First-principles data

With r2SCAN meta-GGA, we obtain for AgAl6IrNi2Pt2 [I4mm, tetragonal] (remark: doubtful: the cell and its end members may not have kept one structure) an energy of mixing from PtNiAgAl3 and PtNiIrAl3 in the P4mm structure of 16.72 meV/atom.